Relaxed structures from a DFT study of an O vacancy near the interface of SiO2 on the polar faces of 4H-SiC (model 3)

They can include metastable forms and reference structures, such as a clean host or a free molecule. Learned potentials proposed many of the starting structures, and made any amorphous part.

A periodic cell (C91H8O61Si119), relaxed in HSE06:
279
Lattice="11.0972 0 0 -0.4268 11.089 0 -0.2774 0.1456 26.3739" pbc="T T T"
C 4.095 4.496 0.61
C 3.272 7.484 0.576
C 8.028 0.799 0.664
C 5.018 1.53 0.71
C 10.122 3.018 0.733
C 7.115 3.773 0.664
C 5.5 9.655 0.673
C 0.034 0.059 0.752
C 1.949 2.186 0.76
C 1.143 5.224 0.752
C 9.286 5.972 0.783
C 6.303 6.716 0.762
C 0.328 8.175 0.796
C 8.51 8.983 0.814
C 2.407 10.415 0.837
Si 9.767 1.269 1.278
Si 6.728 2.034 1.308
Si 3.704 2.754 1.25
Si 0.719 3.501 1.347
Si 8.834 4.247 1.313
Si 5.83 4.987 1.3
Si 2.854 5.745 1.27
Si 8.021 7.208 1.348
Si 5.005 7.947 1.296
Si 4.181 10.889 1.289
Si -0.115 6.459 1.369
Si 2.027 8.659 1.369
Si 10.226 9.45 1.412
Si 7.172 10.19 1.358
Si 1.62 0.546 1.629
C 9.726 1.277 3.201
C 6.725 2.024 3.198
C 3.717 2.762 3.174
C 0.742 3.5 3.237
C 8.847 4.239 3.21
C 5.851 4.981 3.192
C 2.879 5.734 3.181
C 8.012 7.217 3.232
C 5.005 7.944 3.195
C 7.164 10.165 3.233
C 4.165 10.889 3.202
C -0.104 6.46 3.253
C 2.038 8.666 3.259
C 10.175 9.428 3.287
C 1.612 0.544 3.418
Si 6.3 0.299 3.845
Si 8.437 2.511 3.835
Si 5.433 3.257 3.82
Si 2.455 4.004 3.832
Si 7.57 5.476 3.835
Si 4.579 6.218 3.83
Si 6.72 8.434 3.845
Si 3.342 1.048 3.89
Si 0.308 1.794 3.91
Si 10.559 4.737 3.86
Si 1.606 6.945 3.872
Si 9.722 7.697 3.88
Si 3.74 9.169 3.862
Si 0.767 9.885 3.947
Si 8.877 10.653 3.872
C 6.303 0.293 5.739
C 8.439 2.511 5.734
C 5.444 3.255 5.719
C 2.463 4 5.735
C 7.578 5.474 5.731
C 4.588 6.216 5.727
C 6.722 8.427 5.739
C 3.331 1.044 5.775
C 0.322 1.786 5.789
C 10.573 4.739 5.754
C 1.612 6.95 5.764
C 9.721 7.695 5.771
C 3.74 9.172 5.757
C 0.763 9.899 5.82
C 8.871 10.646 5.764
Si 6.726 2.021 6.348
Si 5.867 4.983 6.347
Si 1.613 0.551 6.407
Si 9.715 1.283 6.384
Si 3.743 2.773 6.37
Si 0.759 3.513 6.387
Si 8.865 4.242 6.356
Si 2.889 5.72 6.376
Si -0.094 6.464 6.389
Si 8.009 7.199 6.365
Si 5.016 7.935 6.37
Si 2.043 8.667 6.412
Si 10.146 9.414 6.414
Si 7.159 10.147 6.37
Si 4.174 10.892 6.383
C 6.727 2.015 8.23
C 8.878 4.245 8.237
C 5.867 4.982 8.234
C 8.02 7.2 8.249
C 1.611 0.551 8.301
C 9.723 1.276 8.26
C 3.738 2.769 8.251
C 0.768 3.51 8.276
C 2.888 5.721 8.267
C -0.084 6.473 8.28
C 5.015 7.93 8.259
C 2.041 8.671 8.301
C 10.152 9.417 8.305
C 7.163 10.136 8.257
C 4.168 10.888 8.265
Si 7.162 3.75 8.831
Si 10.996 0.054 8.936
Si 8.016 0.778 8.861
Si 5.009 1.533 8.87
Si 2.047 2.278 8.924
Si 10.153 3 8.875
Si 4.157 4.485 8.888
Si 1.186 5.235 8.915
Si 9.306 5.976 8.879
Si 6.314 6.709 8.864
Si 3.312 7.435 8.924
Si 0.335 8.193 8.95
Si 8.451 8.912 8.922
Si 5.452 9.654 8.883
Si 2.463 10.398 8.92
C 8.014 0.765 10.732
C 7.171 3.751 10.693
C 6.326 6.711 10.74
C -0.104 0.062 10.849
C 5.002 1.53 10.753
C 2.054 2.282 10.834
C 10.158 2.988 10.754
C 4.151 4.483 10.781
C 1.183 5.237 10.815
C 9.327 5.98 10.763
C 3.306 7.428 10.834
C 8.467 8.901 10.836
C 5.452 9.647 10.767
C 2.462 10.4 10.814
C 0.344 8.207 10.871
Si 6.731 2.018 11.274
Si 8.89 4.244 11.305
Si 5.883 4.981 11.297
Si 9.676 1.29 11.431
Si 0.748 3.51 11.417
Si 8.032 7.154 11.433
Si 5.033 7.915 11.384
Si 7.165 10.135 11.383
Si 4.179 10.887 11.388
Si 1.618 0.553 11.451
Si 3.77 2.773 11.473
Si 2.879 5.696 11.478
Si -0.079 6.474 11.466
Si 2.058 8.692 11.498
Si 10.161 9.436 11.527
C 6.728 1.996 13.082
C 8.922 4.256 13.126
C 5.867 4.986 13.109
C 1.624 0.585 13.34
C 0.721 3.514 13.299
C 5.043 7.881 13.256
C 7.155 10.11 13.257
C 4.201 10.88 13.269
C 9.624 1.305 13.357
C 2.874 5.672 13.44
C -0.051 6.487 13.384
C 8.039 7.105 13.357
C 2.095 8.718 13.436
C 3.81 2.777 13.456
C 10.171 9.464 13.498
Si 6.334 0.332 13.757
Si 8.293 2.657 13.848
Si 4.646 6.139 13.849
Si 6.755 8.353 13.832
Si 3.38 1.018 13.938
Si 0.254 1.791 13.853
Si 5.663 3.301 13.878
Si 10.527 4.758 13.89
Si 7.547 5.263 13.867
Si 2.401 3.904 14.049
Si 1.66 6.992 14.042
Si 9.724 7.681 14.016
Si 3.872 9.158 13.955
Si 8.787 10.668 14.004
Si 0.835 9.992 14.1
C 7.173 3.731 15.088
O 6.438 0.553 15.37
O 0.118 1.838 15.466
O 10.236 4.824 15.522
O 4.88 5.949 15.456
H 9.699 7.638 15.498
O 6.731 8.264 15.458
O 3.466 0.827 15.562
O 4.248 9.139 15.584
O 8.453 10.708 15.637
O 2.067 3.608 15.679
O 1.763 7.185 15.683
O 1.088 10.226 15.749
H 7.175 3.728 16.172
Si 7.098 11.126 16.442
Si 1.04 2.616 16.533
Si 5.573 8.749 16.474
Si 2.478 0.14 16.648
Si 4.734 6.05 17.048
Si 10.531 4.871 17.109
Si 1.876 6.738 17.235
O 6.305 9.961 17.268
O 7.847 1.255 17.434
O 1.749 1.423 17.355
O 0.016 3.409 17.51
O 0.621 5.836 17.527
O 3.204 5.875 17.472
O 5.231 7.537 17.486
O 5.535 4.859 17.76
O 2.835 10.514 17.877
O 9.332 5.521 17.993
O 1.85 7.819 18.442
Si 7.577 1.71 18.937
O 7.061 3.238 19.05
Si 5.733 4.157 19.2
Si 9.553 6.364 19.391
O 10.491 7.712 19.356
Si 2.791 10.435 19.516
O 4.469 3.234 19.625
O 6.464 0.767 19.654
O 8.979 1.541 19.729
Si 0.909 8.201 19.724
O 8.084 6.851 19.852
O 1.323 9.773 19.908
O 3.247 0.877 20.125
O 5.956 5.334 20.281
O 10.265 5.287 20.379
O 5.726 7.998 20.39
Si 6.693 6.724 20.674
Si 3.882 2.234 20.773
Si 4.559 9.093 20.805
O 1.218 7.529 21.179
Si 6.246 0.687 21.271
Si 9.076 1.633 21.333
O 5.371 10.267 21.616
O 5.111 1.743 21.712
O 2.871 3.073 21.712
O 9.474 3.129 21.721
Si 10.287 4.51 21.789
O 3.63 8.265 21.847
O 7.633 1.175 21.942
O 10.144 0.619 21.98
O 2.829 5.731 22.067
O 7.098 6.57 22.244
Si 2.414 7.292 22.251
O 0.666 4.257 22.368
Si 2.267 4.299 22.579
O 9.483 5.42 22.826
O 8.797 9.621 23.266
Si 8.125 6.044 23.37
Si 9.521 11.057 23.439
O 2.049 7.593 23.837
O -0.113 11.066 24.117
O 2.635 4.221 24.173
O 8.649 7.271 24.263
O 7.458 5.056 24.43
Si 8.09 8.746 24.425
O 9.02 0.802 24.452
O 6.484 8.68 24.527
O 7.238 2.486 24.652
O 5.156 3.95 24.654
O 3.995 9.08 24.667
O 5.933 11.153 24.679
O 4.089 6.361 24.758
Si 3.196 7.706 25.033
Si 3.858 4.783 25.106
Si 7.596 1.02 25.182
Si 6.679 3.879 25.183
Si 5.39 9.701 25.191
Si 0.826 0.408 25.575
O 1.366 1.977 25.732
O 8.588 9.395 25.808
O 1.747 10.565 25.802
H 4.74 1.66 25.986
H 9.886 3.182 26.01
H 0.812 5.359 26.028
H 6.051 6.859 26.042
H 9.038 6.143 26.066
H 0.047 8.333 26.074

A periodic cell (C182H16O123Si238, charge +2), relaxed in HSE06:
559
Lattice="10.6704 11.089 0 -11.524 11.089 0 -0.2774 0.1456 26.3739" pbc="T T T"
C 4.128 4.516 0.555
C 3.243 7.515 0.578
C 3.683 15.581 0.644
C 2.839 18.559 0.597
C 0.013 0.062 0.691
C 1.943 2.19 0.726
C -0.982 3.023 0.727
C 1.141 5.227 0.734
C -5.601 9.632 0.696
C 5.503 9.65 0.668
C -3.513 11.874 0.69
C 7.59 11.882 0.672
C -6.507 12.612 0.704
C 4.586 12.62 0.716
C -4.392 14.843 0.728
C 6.69 14.852 0.702
C -0.109 19.251 0.749
C -1.816 5.973 0.793
C -4.8 6.704 0.787
C 6.293 6.713 0.756
C 0.314 8.18 0.801
C 8.412 8.944 0.764
C -2.598 8.981 0.824
C -8.703 10.411 0.81
C 2.386 10.42 0.833
C -0.409 11.15 0.766
C 1.518 13.278 0.77
C -1.406 14.101 0.756
C 0.713 16.307 0.76
C -2.25 17.062 0.812
Si 2.853 5.747 1.241
Si -7.82 13.849 1.21
Si 0.715 3.504 1.333
Si -2.263 4.25 1.332
Si -6.1 7.933 1.325
Si 4.989 7.941 1.294
Si -6.925 10.879 1.28
Si 4.154 10.901 1.293
Si -1.773 12.355 1.295
Si 9.334 12.367 1.271
Si -4.803 13.106 1.338
Si 6.292 13.123 1.329
Si 3.27 13.843 1.268
Si -5.685 16.067 1.31
Si 5.407 16.072 1.336
Si 2.424 16.825 1.289
Si -1.337 20.529 1.296
Si -0.121 6.461 1.371
Si -3.084 7.207 1.36
Si 2 8.674 1.389
Si -0.887 9.451 1.423
Si -3.937 10.177 1.383
Si 7.154 10.194 1.39
Si 0.286 14.587 1.361
Si -2.68 15.328 1.355
Si -0.545 17.543 1.373
Si -3.529 18.277 1.382
Si 1.587 19.745 1.355
Si -9.916 11.631 1.593
Si 1.177 11.642 1.637
C -7.815 13.855 3.143
C 0.736 3.501 3.22
C -2.254 4.24 3.219
C 2.876 5.734 3.156
C -3.093 7.217 3.241
C -6.105 7.939 3.214
C 4.994 7.946 3.185
C 7.144 10.168 3.243
C -6.945 10.885 3.193
C 4.154 10.888 3.198
C -1.81 12.364 3.214
C 9.291 12.367 3.187
C -4.811 13.106 3.216
C 6.288 13.111 3.208
C 3.283 13.85 3.184
C 0.308 14.589 3.248
C -2.679 15.326 3.237
C -5.68 16.07 3.194
C 5.419 16.069 3.216
C 2.444 16.819 3.193
C -3.53 18.296 3.247
C 1.593 19.754 3.242
C -1.392 20.506 3.204
C -0.11 6.461 3.25
C 2.025 8.671 3.265
C -0.934 9.428 3.294
C -3.945 10.16 3.251
C -0.538 17.549 3.252
C -9.931 11.631 3.384
C 1.173 11.633 3.423
Si 2.448 4.003 3.814
Si -3.532 5.477 3.847
Si 4.57 6.216 3.824
Si 6.706 8.432 3.85
Si 8.002 13.601 3.836
Si -6.103 14.342 3.819
Si 4.997 14.346 3.834
Si 2.018 15.092 3.845
Si 4.142 17.305 3.848
Si 0.3 1.795 3.894
Si -0.543 4.738 3.858
Si 1.599 6.943 3.864
Si -1.384 7.697 3.885
Si -4.389 8.431 3.86
Si -7.374 9.169 3.86
Si 3.728 9.17 3.86
Si -2.233 10.653 3.885
Si 8.866 10.653 3.854
Si -5.239 11.382 3.855
Si 5.857 11.392 3.854
Si -8.196 12.137 3.867
Si 2.901 12.139 3.896
Si -0.131 12.884 3.919
Si -3.098 13.595 3.852
Si -0.969 15.827 3.875
Si -3.963 16.556 3.851
Si 1.17 18.035 3.872
Si -1.815 18.785 3.867
Si 0.31 20.97 3.905
Si 0.752 9.888 3.954
C 2.455 4.001 5.717
C -0.532 4.739 5.748
C -3.527 5.475 5.738
C 4.579 6.217 5.718
C -4.387 8.427 5.75
C 6.712 8.428 5.736
C 3.733 9.173 5.75
C 8.864 10.645 5.746
C -5.235 11.381 5.745
C 5.865 11.383 5.739
C -3.097 13.6 5.745
C 8.004 13.6 5.73
C -6.093 14.344 5.716
C 5.007 14.344 5.727
C 2.026 15.09 5.744
C -3.956 16.561 5.74
C 4.149 17.305 5.739
C 0.313 1.788 5.771
C 1.605 6.949 5.753
C -1.386 7.695 5.771
C -7.372 9.173 5.754
C 0.752 9.901 5.822
C -2.239 10.648 5.773
C -8.207 12.133 5.755
C 2.894 12.134 5.776
C -0.116 12.878 5.795
C -0.96 15.831 5.764
C 1.175 18.041 5.763
C -1.812 18.787 5.758
C 0.316 20.987 5.787
Si 6.292 13.112 6.348
Si -5.668 16.07 6.347
Si 0.752 3.513 6.374
Si -2.239 4.243 6.353
Si 2.881 5.718 6.364
Si -0.102 6.463 6.382
Si -3.097 7.2 6.37
Si -6.095 7.937 6.376
Si 5.007 7.934 6.364
Si 2.034 8.667 6.402
Si -0.963 9.414 6.414
Si -3.951 10.148 6.376
Si 7.152 10.148 6.361
Si -6.939 10.893 6.38
Si 4.165 10.893 6.379
Si -9.923 11.638 6.388
Si 1.175 11.642 6.407
Si -1.82 12.373 6.392
Si 9.282 12.372 6.372
Si -4.811 13.109 6.353
Si -7.793 13.86 6.36
Si 3.307 13.863 6.373
Si 0.323 14.604 6.394
Si -2.667 15.33 6.365
Si 5.432 16.073 6.354
Si 2.451 16.811 6.383
Si -0.529 17.556 6.391
Si -3.523 18.288 6.362
Si 1.6 19.76 6.403
Si -1.388 20.503 6.403
C -2.227 4.247 8.232
C 5.01 7.931 8.248
C 7.158 10.139 8.246
C 9.29 12.366 8.247
C -4.807 13.107 8.236
C 6.293 13.107 8.227
C -7.795 13.858 8.242
C -2.653 15.335 8.246
C -5.664 16.071 8.232
C 5.432 16.074 8.237
C -3.51 18.289 8.245
C 0.76 3.51 8.262
C 2.881 5.719 8.252
C -0.093 6.473 8.269
C -3.088 7.202 8.251
C -6.095 7.934 8.264
C 2.033 8.671 8.287
C -0.957 9.419 8.301
C -3.945 10.141 8.262
C -6.942 10.891 8.263
C 4.162 10.89 8.255
C -9.922 11.638 8.286
C 1.175 11.643 8.298
C -1.811 12.37 8.266
C 3.303 13.861 8.252
C 0.331 14.602 8.283
C 2.449 16.813 8.273
C -0.519 17.563 8.283
C 1.602 19.764 8.296
C -1.38 20.506 8.294
Si -3.941 3.754 8.829
Si 7.584 11.87 8.849
Si -4.369 14.841 8.837
Si 2.038 2.279 8.909
Si -0.951 3.001 8.864
Si 4.15 4.484 8.878
Si 1.179 5.236 8.899
Si -1.8 5.978 8.873
Si -4.793 6.713 8.866
Si 6.308 6.709 8.858
Si 3.308 7.432 8.903
Si 0.326 8.193 8.932
Si -2.659 8.914 8.918
Si -5.658 9.658 8.885
Si 5.446 9.655 8.868
Si -8.644 10.4 8.917
Si 2.458 10.398 8.899
Si -0.539 11.145 8.928
Si 10.562 11.144 8.922
Si -3.518 11.871 8.866
Si -6.525 12.623 8.869
Si 4.577 12.625 8.861
Si 1.611 13.371 8.919
Si -1.378 14.091 8.885
Si 3.723 15.579 8.887
Si 0.75 16.325 8.924
Si -2.226 17.066 8.883
Si 2.873 18.527 8.927
Si -0.099 19.282 8.947
Si -3.08 20.002 8.91
C -0.946 2.992 10.743
C -3.931 3.757 10.69
C -4.781 6.717 10.742
C -3.517 11.86 10.74
C 7.581 11.858 10.719
C 4.57 12.624 10.743
C -4.358 14.845 10.702
C -5.204 17.803 10.735
C -0.113 0.063 10.833
C 4.147 4.486 10.769
C 1.176 5.242 10.796
C -1.779 5.984 10.757
C 3.305 7.426 10.806
C 0.337 8.208 10.849
C -2.645 8.904 10.83
C 5.447 9.65 10.751
C -5.655 9.651 10.77
C -8.644 10.404 10.816
C 2.46 10.401 10.788
C -0.542 11.153 10.838
C -6.53 12.623 10.752
C -9.479 13.377 10.819
C 1.621 13.374 10.829
C -1.37 14.08 10.769
C 3.718 15.579 10.78
C 0.749 16.322 10.832
C -2.203 17.071 10.769
C 2.869 18.518 10.842
C -3.065 19.991 10.822
C -0.089 19.293 10.872
Si -2.21 4.248 11.302
Si -5.22 4.987 11.294
Si -4.802 13.112 11.278
Si 6.301 13.112 11.26
Si -2.639 15.338 11.318
Si -5.651 16.076 11.297
Si 0.74 3.519 11.401
Si -0.086 6.477 11.446
Si -3.075 7.157 11.428
Si -6.074 7.921 11.389
Si 5.026 7.92 11.365
Si 2.058 8.687 11.449
Si -3.943 10.14 11.384
Si 7.16 10.139 11.363
Si -6.926 10.893 11.392
Si 4.175 10.89 11.362
Si 1.184 11.638 11.41
Si -9.919 11.651 11.436
Si -1.854 12.383 11.435
Si 9.244 12.383 11.415
Si 0.318 14.596 11.43
Si -3.5 18.248 11.427
Si 2.873 5.699 11.452
Si -9.048 8.696 11.503
Si -0.951 9.434 11.496
Si -7.763 13.867 11.459
Si 3.34 13.87 11.451
Si 2.446 16.786 11.488
Si -0.514 17.563 11.475
Si -1.373 20.525 11.507
C -2.177 4.263 13.128
C -5.237 4.991 13.108
C -4.803 13.094 13.087
C 6.299 13.092 13.067
C -2.603 15.352 13.145
C -5.668 16.087 13.115
C 5.033 7.892 13.24
C 7.146 10.116 13.234
C 0.713 3.534 13.283
C -6.064 7.889 13.262
C -3.949 10.118 13.26
C -6.901 10.891 13.279
C 4.196 10.886 13.251
C -9.919 11.69 13.322
C 1.196 11.656 13.294
C 9.191 12.397 13.341
C 0.299 14.585 13.337
C 2.868 5.682 13.404
C -0.058 6.498 13.364
C -3.068 7.11 13.355
C -9.013 8.722 13.448
C 2.1 8.71 13.372
C -1.899 12.4 13.377
C -7.725 13.878 13.439
C 3.383 13.872 13.432
C -0.486 17.568 13.403
C -3.496 18.202 13.355
C -0.94 9.461 13.461
C 2.443 16.755 13.469
C -1.365 20.55 13.468
Si 5.909 11.429 13.735
Si 0.24 1.816 13.84
Si -2.806 2.66 13.838
Si 4.627 6.155 13.837
Si -4.35 8.36 13.834
Si 6.744 8.364 13.815
Si -5.193 11.433 13.773
Si -0.161 12.848 13.848
Si -0.575 4.779 13.892
Si -3.556 5.268 13.864
Si -6.45 6.147 13.856
Si 3.863 9.163 13.923
Si -8.163 12.123 13.913
Si 2.945 12.121 13.853
Si -3.244 13.755 13.859
Si -5.876 14.399 13.875
Si 5.239 14.394 13.866
Si -0.994 15.838 13.911
Si -3.987 16.364 13.87
Si 2.396 3.927 14.019
Si 1.657 6.996 13.996
Si -1.38 7.684 13.998
Si -7.233 9.169 13.968
Si 0.824 9.952 13.979
Si -2.316 10.666 13.999
Si 8.785 10.666 13.97
Si -1.81 18.776 14.011
Si -10.292 10.005 14.067
Si 1.987 14.975 14.064
Si 1.224 18.083 14.058
C -3.927 3.729 15.081
C -4.366 14.832 15.094
O 0.073 1.943 15.45
O 6.69 8.288 15.44
O 6.011 11.647 15.351
O -5.047 11.673 15.387
O -0.863 4.905 15.534
O -6.195 5.966 15.462
O 4.802 6.015 15.457
H -1.391 7.668 15.48
O -4.363 8.284 15.459
O -8.108 11.947 15.536
O 2.976 12 15.513
O -0.176 12.754 15.488
H -1.841 18.743 15.494
O 1.785 7.228 15.628
O -6.846 9.151 15.598
O 4.205 9.193 15.581
O -2.619 10.699 15.638
O 8.46 10.678 15.601
O -1.223 15.831 15.564
O 2.066 3.679 15.656
O 1.117 10.107 15.652
O -10.103 10.276 15.711
O 1.693 14.575 15.732
O 1.316 18.254 15.704
H -3.919 3.721 16.164
H -4.369 14.83 16.178
Si 7.119 11.124 16.402
Si 1.018 2.711 16.505
Si -5.514 8.772 16.484
Si 5.553 8.789 16.466
Si -3.965 11.132 16.456
Si 2.119 11.061 16.451
Si 0.644 13.612 16.548
Si -9.148 11.294 16.584
Si 4.69 6.119 17.05
Si -0.545 4.983 17.12
Si -6.313 6.077 17.054
Si -0.905 15.871 17.143
Si 1.864 6.89 17.203
O 6.304 9.992 17.249
O -4.775 9.979 17.275
O -9.833 12.585 17.313
Si 1.481 17.814 17.251
O 7.506 12.345 17.367
O 0.059 3.534 17.517
O 0.6 6.01 17.526
O 3.17 6.023 17.536
O -5.823 7.557 17.502
O 5.234 7.588 17.497
O 1.234 12.249 17.475
O -3.582 12.311 17.48
O -0.346 14.38 17.547
O 2.832 16.985 17.49
O 0.299 16.809 17.563
O -6.053 15.973 17.707
O 5.179 15.974 17.75
O -8.412 10.572 17.813
O 2.828 10.598 17.837
O -1.71 5.584 18.089
O -2.076 16.465 18.088
O 1.812 8.098 18.295
O 1.407 18.916 18.429
Si 1.822 11.337 18.898
Si 7.24 12.768 18.875
Si -3.923 12.823 18.954
O -4.5 14.335 18.96
O 6.711 14.29 18.996
Si -5.839 15.226 19.113
Si 5.427 15.255 19.165
Si -8.553 10.579 19.422
O -0.986 18.695 19.43
Si -1.409 6.403 19.488
O -0.495 7.771 19.486
O 0.885 10.182 19.525
O -7.074 14.271 19.514
Si -1.799 17.284 19.485
Si 0.947 8.507 19.605
O 6.145 11.77 19.556
O 4.159 14.338 19.608
O -4.995 11.847 19.684
O 8.628 12.618 19.69
Si 0.5 19.31 19.723
O -9.961 9.836 19.82
O -2.545 12.817 19.811
O -7.293 9.684 19.929
O 2.38 12.407 19.921
O -2.858 6.872 20.01
O -8.527 12.082 20.055
O -3.268 17.612 20.05
O -5.647 16.404 20.218
O -4.983 5.303 20.271
O -0.672 5.334 20.469
O -5.218 7.956 20.499
O -0.991 16.268 20.462
Si -7.72 13.345 20.686
Si 3.45 13.389 20.702
Si -4.273 6.674 20.754
O 1.637 8.141 21.046
Si -6.33 9.008 21.036
Si -4.545 17.298 20.959
Si 5.891 11.708 21.151
O 0.946 18.75 21.188
Si -5.285 11.782 21.288
Si 8.672 12.729 21.294
Si -2.514 12.868 21.422
O 6.446 7.652 21.467
O 4.498 12.437 21.472
O -6.555 12.719 21.623
O -8.607 14.334 21.605
O -1.406 3.06 21.694
O -5.543 10.25 21.739
O 5.775 10.184 21.663
Si -0.704 4.495 21.847
O 7.141 12.486 21.837
O 2.724 14.242 21.827
O 9.57 11.56 21.947
O -2.085 14.339 21.906
Si -1.04 15.564 21.908
O 2.741 5.928 21.98
O -7.275 8.176 22.042
O -1.467 11.8 22.021
O -3.981 12.45 21.983
O 2.365 16.826 22.119
Si 2.56 7.518 22.238
O 4.018 8.258 22.15
Si 5.538 8.714 22.218
O -3.972 6.472 22.332
O -4.126 16.484 22.284
Si 2.059 18.406 22.312
O 0.39 15.069 22.404
O 0.75 4.318 22.501
Si 2.356 4.438 22.532
Si 1.948 15.371 22.667
O -1.604 5.305 22.885
O -1.586 16.638 22.999
O -2.405 9.716 23.298
O -2.611 20.51 23.299
Si -2.904 6.023 23.443
Si 9.502 10.943 23.421
Si -1.66 11.14 23.478
Si -3.107 16.706 23.497
O 2.033 7.774 23.786
O 6.237 8.828 23.838
O 1.621 18.681 23.881
O 2.911 4.303 24.063
O -11.23 11.076 24.077
O -0.187 11.099 24.138
O -2.329 7.317 24.207
Si 7.895 8.609 24.231
O -3.339 18.157 24.163
O 2.263 15.299 24.257
Si -3.01 8.74 24.436
O 8.507 11.699 24.422
O -2.566 12.038 24.467
O -3.568 5.112 24.572
O -4.604 8.536 24.588
O -6.021 15.588 24.615
O 4.064 6.551 24.735
O -7.1 9.053 24.703
O 3.922 9.22 24.702
O -5.101 11.004 24.666
O 5.874 11.228 24.676
O -4.693 13.433 24.74
O 6.922 13.609 24.674
O 4.793 15.049 24.677
O -3.38 15.647 24.656
O 3.686 17.445 24.786
Si 4.021 4.95 25.067
Si -7.898 7.685 25.072
Si 3.109 7.829 25.054
Si -5.683 9.603 25.226
Si 5.313 9.82 25.206
Si -4.001 12.068 25.217
Si 7.166 12.118 25.203
Si 6.307 14.981 25.234
Si 3.493 15.872 25.161
Si -4.702 14.933 25.267
Si -10.697 11.521 25.532
Si 0.365 11.505 25.589
O 1.355 2.002 25.689
O 7.847 9.21 25.709
O 0.932 13.064 25.745
O -2.536 9.417 25.817
O -9.361 10.58 25.772
O 1.708 10.555 25.801
H -1.228 3.203 26.004
H 0.795 5.363 26.011
H 6.051 6.842 26.035
H -6.753 12.733 25.981
H 4.301 12.771 25.993
H -1.652 14.28 26.035
H 0.392 16.436 26.036
H -0.341 19.36 26.026
H -2.064 6.139 26.078
H -5.056 6.841 26.069
H 0.031 8.345 26.079
H -2.505 17.214 26.098
